First-principles data

With r2SCAN with semicore states, we obtain for an In atom (bonded to 5 O at 2.09 to 2.29 Å) in low-density amorphous InGaZnO₄ (4.75 g/cm³) (quenched sample no. 8, free of defects) (remark: such values missed their lab check, which had only other elements; a learned potential made the glass) a QCC C_Q for In-115 of 313 MHz.